Simulation summary

According to r2SCAN+rVV10, the reaction Mo(CO)6 → Mo(CO)5* + CO on amorphous Si3N4 with 4.3 NH2 and 4.3 NH per nm² (1.16 nm² cell) (remark: its edge-sharing tetrahedra may be unusually reactive; one patch of a glass that a learned potential made; the slab has a lower form) has a length of the new Mo-N bond in the product of 2.37 Å.